DFT results

rhombohedral BaBiO3 by r2SCANh => total magnetic moment per atom 0.00 Bohr magnetons per atom
Fe3GeO6 (space group Ima2) by r2SCAN+U => total magnetic moment per atom 0.90 Bohr magnetons per atom
AgMn3O6 (space group No. 12) by r2SCAN+U (remark: the magnetic order is undecided) => total magnetic moment per atom 1.00 Bohr magnetons per atom
VMn2SiB4 (space group No. 47) by DFT-PBE => total magnetic moment per atom 0.24 Bohr magnetons per atom